DFT results

LAK on r²SCAN geometries predicts that an O atom (bonded to 2 In and 1 Zn at 1.91 to 2.07 Å) in InGaZnO4 quenched into the amorphous state at 270 K ps⁻¹ (defect-free, quenched sample 2) (remark: such values missed their lab check; a learned potential made the glass) has a ¹⁷O quadrupolar coupling constant C_Q of 4.07 MHz.